First-principles data

SCAN+rVV10 gives Ru₂Mo₅MnC₄N₄ [P3̄m1, No. 164] (distant pair) (remark: doubtful: it includes the strain energy of another functional's geometry) an interaction energy of the pair (negative for attraction) of 0.179 eV.
SevenNet-l3i5 (machine-learned potential) predicts that Sc₂InLa₅O₁₂ [P1, No. 1] has a formation energy of -3.21 eV per atom.
DFT (PBEsol) gives a tin atom occupying a gallium lattice site (Sn_Ga) in GaAuTi₄C₂ [P6̄m2, No. 187] (1-in-4 replacement) a density of states within about 0.4 eV of the Fermi level of 0.563 states/eV per atom.
HSE06 hybrid DFT gives AlGaRhRuTa₂ [Amm2, No. 38] a density of states within about 0.4 eV of the Fermi level of 0.328 states/eV per atom and an energy of mixing from Ta2Rh2GaAl and Ta2Ru2GaAl in the P-6m2 structure of -18.07 meV/atom.
HSE06 hybrid DFT predicts that the (101̄0) surface plane of AlFe₃Sc₂ [P6₃/mmc, No. 194] (d_slab = 8.6 Å) (remark: doubtful: it includes the strain energy of another functional's geometry) has a surface energy of 1.60 J/m².
TASK predicts that Ga substituting for Co in CdCo2F6 [P-31m] (1 in 6) has a net spin moment of the cell of 14 μB and a largest spin moment on one atom of 2.687 μB.
r2SCAN meta-GGA gives a calcium atom occupying a hafnium lattice site (Ca_Hf) (15-fold site) in Hf₅Si₃ [P6₃/mcm, No. 193] (1-in-20 replacement) a lattice constant a of 7.880 Å, a lattice constant c of 5.527 Å, a mean distance from the doped site to its 15 nearest neighbours of 3.244 Å and a change in volume per atom of 1.466 %.
r²SCAN+D3(BJ)-ATM+SOC gives the (11-20) surface of CsLiTeCl6 [P312] (9.9 Å film) (remark: doubtful: it includes the strain energy of another functional's geometry) a surface energy of 0.28 J/m².
r2SCAN meta-GGA gives the (100) surface plane of PtCo₂ [C2/m, No. 12] (d_slab = 11.6 Å) a surface energy of 2.22 J/m².
SevenNet-0 (machine-learned potential) gives S substituting for I (site 2 of 2) in Na5BrI4 [I4/mmm] (1 in 12) a substitution energy of 1.89 eV.
DFT-LDA gives a germanium atom occupying an antimony lattice site (Ge_Sb) in a sheet of Bi₂Sb₂Ga₂Te₉ (1-in-4 replacement) a work function of 5.05 eV.
HISS gives HNiOCl [Cm, No. 8] a calculated widest gap near the Fermi level of 5.413 eV, a calculated gap between filled and empty levels of 5.413 eV and a largest spin moment on one atom of 1.739 μB.
mBEEF predicts that the (10-10) surface of Hf2AlB6 [P6/mmm] (4.6 Å film) (remark: doubtful: it includes the strain energy of another functional's geometry) has a surface energy of 3.33 J/m².
r²SCAN+D4 predicts that the (010) surface plane of AlCdAgTe₃ [Cm, No. 8] (d_slab = 11.1 Å) has an ionization energy of 5.42 eV.
optPBE-vdW predicts that the (110) surface plane of GaInYLa [P4mm, No. 99] (d_slab = 13.0 Å) has a work function of 3.58 eV.
TM gives the (112̄0) surface plane of AlGeP [P3m1, No. 156] (d_slab = 3.9 Å) an ionization energy of 5.30 eV.
DFT-LDA gives GaPdMg [Pnma, No. 62] a density of states within about 0.4 eV of the Fermi level of 0.311 states/eV per atom.
HSE06 hybrid DFT gives the (110) surface plane of Zn₃Ca₂Sr [P4/mmm, No. 123] (d_slab = 7.8 Å) a work function of 2.99 eV.
r2SCAN meta-GGA gives the (001) surface plane of RuTa₁₁ [Immm, No. 71] (d_slab = 13.7 Å) a density of states within about 0.2 eV of the Fermi level of 1.035 states/eV per atom.
HSEsol gives the (110) surface plane of Cu₂ScMg [Fm3̄m, No. 225] (d_slab = 8.9 Å) a density of states within about 0.2 eV of the Fermi level of 0.572 states/eV per atom.
DFT-LDA gives the (101) surface plane of NiIr₄W₅ [P4/mmm, No. 123] (d_slab = 10.8 Å) a work function of 4.78 eV.
DFT (PBEsol) gives a neutral vacant hafnium site (Va_Hf) (site 1 of 3) in NbTi₂Hf₃O₁₀ [Cm, No. 8] (48-atom cell, μi = μi(pure element)) a formation energy of 1.98 eV.
TASK predicts that the (100) surface plane of magnesium telluride (MgTe) [P4₂/mnm, No. 136] (d_slab = 15.5 Å) has an ionization energy of 6.50 eV.
r2SCAN meta-GGA gives the (112̄0) surface plane of ZnHg₃Te₄ [R3m, No. 160] (d_slab = 4.5 Å) an electron affinity of 3.58 eV.
optB86b-vdW predicts that an antimony atom occupying a lead lattice site (Sb_Pb) (next to 3 Se and 3 Te) in Pb₄SSe₂Te [R3m, No. 160] (1-in-16 replacement) (remark: doubtful: it includes the strain energy of another functional's geometry) has a substitution energy of 1.27 eV.
HSE06 hybrid DFT predicts that the (112̄0) surface plane of Y₃N₂ [R3̄m, No. 166] (d_slab = 3.5 Å) has a calculated band gap of 0.00 eV.
DFT (PBEsol) gives the (101) surface of V5Pt4Ni [P4/mmm] (7.9 Å film) a surface energy of 2.89 J/m².
evGW@r²SCAN predicts that Mg6CdZnS8 [P4/mmm] has a calculated widest gap near the Fermi level of 1.483 eV and a calculated gap between filled and empty levels of 1.483 eV.
HSE06 hybrid DFT gives the (100) surface of MgCdZn2O4 [I-4m2] (8.8 Å film) a surface energy of 0.57 J/m².
r2SCAN meta-GGA predicts that the (010) surface plane of Zn₅Pd₆Mg [Cmmm, No. 65] (d_slab = 18.4 Å) has a surface energy of 1.50 J/m².
MS0 gives Sn₇Ge₃Si₄ [Cm, No. 8] a density of states within about 0.4 eV of the Fermi level of 0.134 states/eV per atom.
PET-MAD-S 1.6 (machine-learned potential) predicts that InSb₃Te₆ [Pm, No. 6] (remark: doubtful: it includes the strain energy of another functional's geometry) has an energy of mixing from In2Te3 and Sb2Te3 in the R-3m structure of -5.482 meV/atom.